| Crystal | Case | Theory | Remark | Binding energy (positive if bound) relative to a free H atom (charge +1 before and after) [eV] |
|---|---|---|---|---|
| N on C's site with added H near the interface of nitrided SiO2 on the polar faces of 4H-SiC | 6.4 Å into the 4H-SiC from interface 1, the Si face, (0001), of 4H-SiC against nitrided SiO2 | HSE06 | one site in one model; the passivant doesn't stay bonded at the defect; not checked against measurements | -0.63 |